Simulation summary

[r2SCAN+rVV10 with HSE06 band edges] 2D heterostructure MoₓW₁₋ₓTe₂ (x = 0.25)/MoTeS (remark: unreliable, as it has next to no gap): E_c(Mo₀.₂₅W₀.₇₅Te₂) - E_c(MoTeS) = 0.986 eV
[r²SCAN] Al/N-terminated diamond (001) interface: interfacial energy σ = 1.97 J/m^2
[HSE06 with spin–orbit coupling] AlAs0.875Sb0.125/In0.125Al0.875As on GaP0.5625Sb0.4375(001): E_c(In₀.₁₂₅Al₀.₈₇₅As) - E_c(AlAs₀.₈₇₅Sb₀.₁₂₅) = 0.048 eV, E_v(AlAs₀.₈₇₅Sb₀.₁₂₅) - E_v(In₀.₁₂₅Al₀.₈₇₅As) = 0.135 eV, calculated band gap of AlAs₀.₈₇₅Sb₀.₁₂₅ = 1.745 eV, calculated band gap of In₀.₁₂₅Al₀.₈₇₅As = 1.928 eV
[r2SCAN with HSE06 band edges] TaMoN/3C-SiC (110) interface (remark: this method failed its lab check): electron Schottky barrier = 0.18 eV, hole Schottky barrier = 2.04 eV